Calculated properties

ωB97M-V//ωB97X-D3(BJ) gives gaseous SbH2Ph (name: dihydrido(phenyl)antimony) an E(cation, optimized) − E(cation, neutral geometry) of -0.76 eV.
HSE06 gives Ga/Ta co-doped tetragonal Hf₀.₅Zr₀.₅O₂ (P42/nmc) with 6.25% Ga and 6.25% Ta on the cation sites (fully relaxed Hf₁₄Zr₁₄Ga₂Ta₂O₆₄ supercell, one special quasi-random structure) (remark: not checked against measurements; the tetragonal cell is distorted, and is tetragonal only on average; the cell is held, and may deform if free) a direction-averaged optical permittivity of 4.48.
r2SCAN predicts that an interstitial Mo atom in OSG (SiCOH) with two methyl groups per three Si atoms (charge state 0, averaged over cells) (remark: the glass is a bond-switching model) has a Mo Bader charge, initial configuration of migration of 1.01 e, an initial-state total magnetic moment for migration of 4 μ_B, a nearest-neighbour distance of Mo in the initial state of migration of 1.73 Å and an E_strain of the glass (initial state of migration) of 5.07 eV.
PBE0-D3(BJ)//ωB97X-D3(BJ) gives the gas-phase dissociative electron attachment e⁻ + Re(NMe2) → Re + NMe2⁻ (remark: not checked against measurements) a thermodynamic energy threshold E_thr at 0 K of 1.90 eV.
LAK on r²SCAN geometries gives a Ga atom (bonded to 4 O; 3.68 Å from the defect) at an O vacancy holding one H (charge +1; as H on metal; the missing O was bonded to 1 Ga and 3 Zn; nearest metals Ga at 1.8 Å, Zn at 2.1 Å, Zn at 2.3 Å, Zn at 2.8 Å and Zn at 2.9 Å) in amorphous phase of InGaZnO₄ (270 K/ps quench) (remark: such values missed their lab check; a learned potential made the glass) a gallium-71 quadrupolar coupling C_Q of -13.9 MHz.
transition-state theory with Eckart tunneling on PW6B95-D3(BJ)//ωB97X-D3(BJ) gives the protolytic elimination of H₂ from SiH₄ + HI to form SiH₃I in the gas phase (remark: the same calculation in ωB97M-V missed its lab check on rates) a log10(k_∞/cm³ molecule⁻¹ s⁻¹) at 100 °C of -32.9, a log10(k_∞/cm³ molecule⁻¹ s⁻¹) at 200 °C of -28.4, a log10(k_∞/cm³ molecule⁻¹ s⁻¹) at 300 °C of -25.4 and a log10(k_∞/cm³ molecule⁻¹ s⁻¹) at 400 °C of -23.3.
rev-vdW-DF2 gives the surface reaction TiH(CH₃)Cl₂_ads + H_ads → Ti(CH₃)Cl₂_ads + H₂_ads on Al-terminated Al₃Ti(110) (remark: this method missed its lab check; the saddle is only one stage's, and another may be higher; DFT didn't follow the whole path) an E_act vs. separately adsorbed reactants of 0.95 eV.
ωB97X-D3(BJ) predicts that gaseous AsO2F⁺ (doublet, cation of: fluorodioxoarsenic) has a zero-point vibrational energy (ZPVE) of 0.214 eV.
r²SCAN+rVV10 gives the reaction Cl* + H* → HCl(g) (recombinative desorption) at neighbouring atoms of two dimers in one row (Si-Cl and Si-H) on H-terminated Si(001)-(2×1) apart from the reaction site, with one subsurface P atom directly below the reaction site (2.36 nm² slab cell) (remark: not checked against measurements) a reaction energy to the separated products of 2.18 eV, a ΔE(ads. products), pre-desorption reaction energy of 2.01 eV and a desorption energy of the gas-phase product of 0.17 eV.
scalar-relativistic CCSD(T) predicts that a single gas-phase pair of neutral Fe and Hg atoms (CM-frame energies, classical scattering off the repulsive wall of the lowest electronic state found) (remark: not checked against measurements; less sure, as one determinant describes the pair poorly) has a transport cross-section σ_tr at E = 100 eV of 4.67 Å² and a transport cross-section σ_tr at E = 300 eV of 2.89 Å².
CCSD(T)//ωB97X-D3(BJ) predicts that the gas-phase dissociative electron attachment e⁻ + HfCpH3 → HfCpH2 + H⁻ (remark: not checked against measurements) has a thermodynamic energy threshold E_thr at 0 K of 2.64 eV.
r2SCAN predicts that Li on the Zr site in baddeleyite (ZrO₂) (total magnetization (μB): 1 for q = -2, 0 for q = -3) (remark: one charge is never the lowest (negative U); this method missed its lab check) has a (2-/3-) charge transition level above the VBM of 0.61 eV and a (2-/3-) charge transition level below the CBM of 3.54 eV.